When hexagonal CdS is calculated with revPBE, the static dielectric constant ε0 is 10.3. Experimentally, it has a static permittivity of 8.9 (hexagonal, single crystal).
We ran optB86b-vdW on monoclinic CrF2 (P2_1/c, no. 14) and found that its calculated minimum vertical gap between the valence and conduction bands is 0.87 eV.